Computed values

MS1 gives tetragonal Zr$_{3}$Cr$_{2}$C$_{2}$N$_{3}$ (I4mm) a magnetic moment per atom of 0.56 μB per atom.
DFT-r2SCAN predicts that SrRhAg2F8 (I-4m2) (at 4 GPa) has a magnetic moment per atom of 0.08 μB per atom.
LAK gives tetragonal Sc$_{2}$FeZn$_{4}$Ge$_{2}$ (I4/mmm) (same cell size and shape as Sc$_{2}$FeAl$_{4}$Ge$_{2}$) a magnetic moment per atom of 0.27 μB per atom.
mBEEF predicts that Fe13Ge3 (Pm-3m) (+1.5% uniaxial strain along [110]) has a magnetic moment per atom of 2.07 μB per atom.
TM predicts that V2ZrPd4Ge2Si2 (Immm) has a magnetic moment per atom of 0.26 μB per atom.
DFT-PBEsol predicts that trigonal ordered MoReS$_{1.5}$Te$_{2.5}$ (P3m1) (2 GPa) has a magnetic moment per atom of 0.00 μB per atom.
LAK predicts that RuRhFe2P4 (Pm) (remark: doubtful) has a magnetic moment per atom of 0.05 μB per atom.
DFT-r2SCAN predicts that monoclinic Li$_{5}$RuO$_{4}$ (C2/m) has a magnetic moment per atom of 0.30 μB per atom.